Q: What does r2SCAN+rVV10 give for MeOH adsorbed on bare α-Al2O3(0001) (molecularly adsorbed at 0.73 per nm²)?
A: The distortion energy of the surface on adsorption is 0.26 eV, the molecular deformation energy on adsorption is 0.04 eV, the interaction energy between the distorted adsorbate and distorted surface is -1.92 eV, the dispersion component of the adsorption energy from the nonlocal correlation functional is -0.17 eV, the adsorption ΔZPE is 0.08 eV and the highest harmonic vibrational frequency of the adsorbate is 3697 cm⁻¹.

Task: estimate the r2SCAN+rVV10 result for SnCl4 adsorbed on the clean Ir(111) surface (molecularly adsorbed at 0.98 per nm²) (remark: partly dissociated, with a bond stretched by over 18%; at best metastable, as a reacted form is lower in r2SCAN+rVV10).
Answer: distortion energy of the surface on adsorption 0.21 eV, molecular deformation energy on adsorption 5.83 eV, interaction energy between the distorted adsorbate and distorted surface -9.24 eV, dispersion component of the adsorption energy from the nonlocal correlation functional -0.91 eV, adsorption ΔZPE 0.00 eV and highest harmonic vibrational frequency of the adsorbate 281 cm⁻¹

Q: What does r2SCAN+rVV10 give for MeOH adsorbed on bare Si(100), with buckled dimers (p(2×2)) (molecularly adsorbed at 0.85 per nm²)?
A: The distortion energy of the surface on adsorption is 0.15 eV, the molecular deformation energy on adsorption is 0.06 eV, the interaction energy between the distorted adsorbate and distorted surface is -1.42 eV, the dispersion component of the adsorption energy from the nonlocal correlation functional is -0.19 eV, the adsorption ΔZPE is 0.06 eV and the highest harmonic vibrational frequency of the adsorbate is 3661 cm⁻¹.

Task: estimate the r2SCAN+rVV10 result for bare m-HfO2(-111) with adsorbed BCl3 (molecularly adsorbed at 0.76 per nm²).
Answer: distortion energy of the surface on adsorption 1.24 eV, molecular deformation energy on adsorption 2.38 eV, interaction energy between the distorted adsorbate and distorted surface -6.57 eV, dispersion component of the adsorption energy from the nonlocal correlation functional -0.43 eV, adsorption ΔZPE 0.03 eV and highest harmonic vibrational frequency of the adsorbate 1189 cm⁻¹

Q: What does r2SCAN+rVV10 give for PhSH adsorbed on amorphous Si2N2O with 1.7 NH2, 3.4 OH and 3.4 NH per nm² (molecularly adsorbed at 0.85 per nm²) (remark: one small patch, and a learned potential made the glass; the surface is metastable, as it has a lower form)?
A: The distortion energy of the surface on adsorption is 0.05 eV, the molecular deformation energy on adsorption is 0.01 eV, the interaction energy between the distorted adsorbate and distorted surface is -0.81 eV and the dispersion component of the adsorption energy from the nonlocal correlation functional is -0.40 eV.

Q: What does r2SCAN+rVV10 give for 3-hexyne adsorbed on Ru(0001), with a full layer of H in fcc hollows (molecularly adsorbed at 0.99 per nm²) (remark: at best metastable, as a reacted form is lower in r2SCAN+rVV10; a bond of the surface opens)?
A: The distortion energy of the surface on adsorption is 1.69 eV, the molecular deformation energy on adsorption is 3.46 eV, the interaction energy between the distorted adsorbate and distorted surface is -6.58 eV and the dispersion component of the adsorption energy from the nonlocal correlation functional is -0.65 eV.

Q: What does r2SCAN+rVV10 give for NH3 adsorbed on the clean Cu(110) surface (molecularly adsorbed at 0.93 per nm²)?
A: The distortion energy of the surface on adsorption is 0.04 eV, the molecular deformation energy on adsorption is 0.00 eV, the interaction energy between the distorted adsorbate and distorted surface is -1.06 eV, the dispersion component of the adsorption energy from the nonlocal correlation functional is -0.15 eV, the adsorption ΔZPE is 0.09 eV and the highest harmonic vibrational frequency of the adsorbate is 3554 cm⁻¹.

Q: What does r2SCAN+rVV10 give for Hf(OEt)4 adsorbed on amorphous SiO2 with 4.1 OH per nm² (molecularly adsorbed at 0.34 per nm²) (remark: one small patch, and a learned potential made the glass; the surface is metastable, as it has a lower form; at best metastable, as a reacted form is lower in r2SCAN+rVV10)?
A: The distortion energy of the surface on adsorption is 0.41 eV, the molecular deformation energy on adsorption is 0.43 eV, the interaction energy between the distorted adsorbate and distorted surface is -2.36 eV and the dispersion component of the adsorption energy from the nonlocal correlation functional is -0.55 eV.